Calculated properties

When a (0001) film of Al3Ni2 (~10 Å thick, outermost Al replaced by Ti) is calculated with PW91, the work function Φ is 1.8 eV.
We ran r2SCAN+rVV10 on neutral Al_Ti in TiV3Al2C2 (#156) (32-atom supercell) and found that its density of electronic states g(E) within roughly 0.4 eV on either side of the Fermi level is 0.468 states/eV per atom.